Simulation summary

When gaseous PtOCl2 (name: dichlorooxoplatinum) is calculated with binary-encounter-Bethe (BEB) theory on Hartree-Fock orbitals with an ωB97M-V threshold (remark: not checked against measurements; its ionization threshold is unsure; Hartree-Fock's electronic state may differ from DFT's; a ground state's spin is unsure), the total cross section for ionization by electron impact at 100 eV is 11.4 Å², the total cross section for ionization by electron impact at 200 eV is 9.36 Å², the total cross section for ionization by electron impact at 500 eV is 5.65 Å² and the total cross section for ionization by electron impact at 1000 eV is 3.47 Å².
When wurtzite-type AlN with Sc substituting 50% of the cations in c-axis-oriented columns (Al₂₄Sc₂₄N₄₈ cell at its equilibrium lattice parameters) is calculated with r2SCAN+rVV10, the cell volume normalised by the number of cation sites is 24.01 Å³, the lattice parameter ratio c/a is 1.454 and the mean internal coordinate u is 0.4129.
We ran harmonic transition-state theory on optB88-vdW//rev-vdW-DF2 on RhCl(PF₃)* decomposition to RhCl* + PF₃* on an Si-terminated MnP-type RhSi(011) slab with axes labelled so that b < a < c (remark: the same calculation in rev-vdW-DF2 missed its lab check on barriers; a much lower path may exist) and found that its log10 of the forward rate coefficient in s⁻¹ at 200 °C is -2.7, its log10 of the forward rate coefficient in s⁻¹ at 300 °C is -0.1, its log10 of the forward rate coefficient in s⁻¹ at 400 °C is 1.8 and its log10 of the reverse rate coefficient in s⁻¹ per surface site at 300 °C, for unit coverages of the reacting species is 4.1.
When a lone tungsten (W) atom on free-standing pristine monolayer 1H-WSe₂, lattice stretched 4% in both in-plane directions is calculated with HSE06+rVV10 on r2SCAN+rVV10 geometries (remark: not checked against measurements; the top is a crossing of two electronic states; assumes that the spin changes freely), the activation energy for penetration of the sheet from its lowest-energy site is 4.37 eV.
We ran r2SCAN ΔSCF on interstitial aluminum in sapphire (aluminum oxide) (charge +1, atom: Al with 6 O at 1.94 to 2.16 Å and 2 Al at 2.18 to 2.40 Å, part of the defect) (remark: such values missed their lab check, which had only other elements) and found that its Al 2p core-level binding energy shift from the defect-free crystal is -1.40 eV, its Al 2p initial-state CLS vs. defect-free bulk is -0.78 eV and its screening contribution to the Al 2p binding-energy shift with respect to the pristine crystal is -0.62 eV.
When a vacant oxygen site adjacent to indium at the hafnium position in monoclinic hafnia [P2₁/c] (charge +2, spin 1/2, on the O site with 3 Hf at a mean 2.08 Å, about C1 symmetry, nucleus: Hf with 7 O at 2.03 to 2.23 Å, 2.19 Å from the atom with the most spin) is calculated with r2SCAN on HSE06 geometries (remark: the isotropic part lacks core polarization), the isotropic hyperfine coupling constant of ¹⁷⁷Hf is -13.2 MHz and the axial part (A∥ − A_iso)/2 of the ¹⁷⁷Hf hyperfine tensor is 0.34 MHz.
When the etch step *CuBr + *Br → CuBr2(g) (the Cu is an adatom, and takes Br from the terrace) on Cu(100) with 1.0 Br per nm² on its terrace (1.01 nm² cell) is calculated with transition-state theory on rev-vdW-DF2//r2SCAN+rVV10 (remark: not checked against measurements; a higher saddle may lie on the way; the products lie above the transition state), the decimal logarithm of the rate constant for surmounting the barrier (s⁻¹) at T = 25 °C is 9.8, the decimal logarithm of the rate constant for surmounting the barrier (s⁻¹) at T = 250 °C is 10.9 and the decimal logarithm of the rate constant for surmounting the barrier (s⁻¹) at T = 600 °C is 11.5.
We ran r2SCAN+rVV10 on an interstitial nitrogen atom in ordered InAs₀.₂₅P₀.₇₅ [P4̄3m] (chemically ordered alloy) and found that its nearest-neighbour N–P distance, charge state 0 is 1.63 Å.
When an extra Al atom in borosilicate glass with four B to 15 Si (total cell charge 0, mean over cells of the lowest-energy site) is calculated with HSE06 on r2SCAN geometries (remark: not checked against measurements; the glass is a bond-switching model), the dissolution energy with respect to a free Al atom is -1.19 eV.
We ran harmonic transition-state theory on RPBE//rev-vdW-DF2 on the reaction Ru(EtCp)(dmpd)* → Ru(EtCp)* + dmpd* on Ru(0001) (dmpd: 2,4-dimethylpentadienyl) (remark: an adsorbed state has a lower form, perhaps behind a barrier; only an estimate, as no saddle converged; the reactant is unbound in this method, so this means little) and found that its log10 of the forward rate coefficient in s⁻¹ at 200 °C is 3.7, its log10 of the forward rate coefficient in s⁻¹ at 300 °C is 5.3 and its log10 of the forward rate coefficient in s⁻¹ at 400 °C is 6.3.
We ran r2SCAN on an interstitial N2 molecule in amorphous In-Ga-Zn oxide (In:Ga:Zn = 5:1:3) (at a site beside a void where it rests at charge 0 as an N2 molecule, with N bonded to no metal, and N bonded to Zn at 2.40 Å, Fermi level at the conduction band minimum, against N2 gas) (remark: a learned potential made the glass; not checked against measurements; without dispersion; one site in one model) and found that its E_f (q = 0) is 1.44 eV.
We ran binary-encounter-Bethe (BEB) theory on Hartree-Fock orbitals with an ωB97M-V threshold on gaseous IrHCl3 (name: trichlorohydridoiridium) (remark: not checked against measurements; its ionization threshold is unsure; Hartree-Fock's electronic state may differ from DFT's) and found that its maximum of the total ionization cross section σ_ion(E) for electron collisions is 13.9 Å² and its peak position of the electron-impact ionization cross section is 75 eV.
When an adlayer of atomic N on Si-terminated tetragonal WSi2(112) (1.24 nm² cell) is calculated with r2SCAN+rVV10//rev-vdW-DF2 (remark: not checked against measurements; the surface itself rearranges), the integral formation energy per adsorbate at 4.8 nm⁻², referred to gaseous N₂ is -1.04 eV, the integral formation energy per adsorbate at 7.2 nm⁻², referred to gaseous N₂ is -0.98 eV and the integral formation energy per adsorbate at 9.6 nm⁻², referred to gaseous N₂ is -0.91 eV.
We ran B2GP-PLYP-D3(BJ)//ωB97X-D3(BJ) on the electron-induced dipolar dissociation of gaseous SnO(OH) into O⁻ and Sn(OH)⁺ (remark: not checked against measurements) and found that its thermodynamic threshold energy at 0 K is 8.74 eV.
When the etch step (*O)3SiF + ClF3(g) → (*O)2SiF2 + *OClF2 (ClF3 breaking the Si-O back bond) on α-cristobalite SiO₂(101) slab terminated with F at an areal density of 4.9 nm⁻² (lateral cell size: 1.63 nm²) is calculated with HSE06-D3(BJ)//r2SCAN+rVV10 (remark: r2SCAN+rVV10 missed its lab check on barriers; a lower path may exist), the E_act (adsorbed reactants → TS) is 0.97 eV, the transition-state energy minus the sum of the isolated reactant energies is 0.74 eV and the effective barrier (largest energy rise from an earlier to a later state along the pathway) is 0.97 eV.
We ran r2SCAN on manganese at the nickel position in B31 nickel monosilicide (remark: not checked against measurements) and found that its relaxation volume is 1.8 Å³, its on-site magnetic moment of the solute is 1.5 μ_B, its defect-induced change in total magnetic moment is 1.3 μ_B, its slope of the defect formation energy versus biaxial strain in the (001) plane (tensile positive) is 28 meV/% and its ∂E_form/∂ε for [100] uniaxial loading with free lateral relaxation, tensile strain positive is -17 meV/%.
When free-standing 2H-WSe₂ monolayer containing Ti_W beside V_Se is calculated with rev-vdW-DF2 (remark: a lower bound, as the guest's own compounds aren't counted; not checked against measurements), the formation energy of the neutral defect (W-rich, Ti from hcp Ti) is 1.18 eV and the formation energy of the neutral defect (Se-rich, Ti from hcp Ti) is 0.44 eV.
We ran scalar-relativistic r2SCAN on an isolated pair of neutral O and Ti atoms (lowest electronic state found, classical scattering by the repulsive part of the potential, Ti striking O at rest, by laboratory energy) (remark: not checked against measurements) and found that its nuclear stopping power per unit atomic number density at 399 eV is 297 eV Å², its nuclear stopping power per unit atomic number density at 1198 eV is 537 eV Å², its nuclear stopping power per unit atomic number density at 3992 eV is 858 eV Å² and its nuclear stopping power per unit atomic number density at 11976 eV is 1050 eV Å².
We ran r2SCAN on interstitial H in amorphous In-Ga oxide (In:Ga = 2:1) (charge +1, as a hydroxyl whose O is bonded to In at 2.19 Å, In at 2.26 Å, with the next O 2.07 Å from H) (remark: a learned potential made the glass; this method's wavenumbers just missed their lab check) and found that its harmonic O-H stretching frequency is 3454 1/cm, its O-H bond length is 0.982 Å and its Bader charge of H is 0.61 e.
We ran r2SCAN on polar orthorhombic (Pca21) Hf0.75Zr0.25O2 with uncompensated vacancies on 6.25% of the O sites (stress-free, one quasi-random Hf24Zr8O60 cell) (remark: not checked against measurements) and found that its VRH bulk modulus is 205 GPa and its VRH shear modulus is 108 GPa.
We ran HSE06 on r2SCAN geometries on a Zn atom (with a share of the trapped electrons; neighbours O at 1.94 and 2.07 Å; nearest metal Ga at 2.51 Å; 1.57 Å from the defect) at an O vacancy (charge 0; the missing O was bonded to 1 In, 1 Ga and 1 Zn; nearest metals Zn at 1.6 Å, Ga at 1.8 Å, In at 2.5 Å, Zn at 2.6 Å and In at 3.1 Å) in amorphous InGaZnO₄ with a low mass density of 5.24 g cm⁻³ (remark: such values missed their lab check; a learned potential made the glass) and found that its ⁶⁷Zn NQCC (C_Q) is 34.7 MHz and its EFG tensor asymmetry is 0.86.
We ran one-shot HSE06 on r2SCAN+rVV10 orbitals and geometries on a free-standing (011) film of 8 cation layers cut from polar orthorhombic (Pca21) Hf0.5Zr0.5O2 (polar axis c, Hf and Zr in alternate planes, at -1.5% biaxial strain, bare, faces named by its polarization as cut) (remark: not checked against measurements; the film left that phase as it relaxed, and what it became depends on the search) and found that its slab excess energy over the equally strained bulk, divided by the combined area of both faces is 1.207 J m⁻² and its formation energy from unstrained monoclinic (P21/c) bulk is 426.2 meV per cation.
We ran ωB97M(2)//PBE0-D3(BJ) on the gas-phase reaction HfCl(OH)3 → HfCl(OH)2 + OH (remark: not checked against measurements) and found that its DH_298 (bond dissociation enthalpy) is 543.5 kJ/mol.
We ran r2SCAN+rVV10 on scandium-doped wurtzite GaN (50% of cation sites) ((0001) epitaxial film, -2% biaxial strain, alloy modeled by one Ga₂₄Sc₂₄N₄₈ SQS) and found that its density is 4.734 g/cm^3, its effective polar phonon frequency for E ⊥ c is 550 1/cm and its effective polar phonon frequency along c is 469 1/cm.